Computed values

| crystal | space group | method | computed least direct gap [eV] | computed band gap with spin-orbit coupling [eV] |
|---|---|---|---|---|
| BaCdS2 | Pnma, orthorhombic | HSE06 | 2.64 | 2.64 |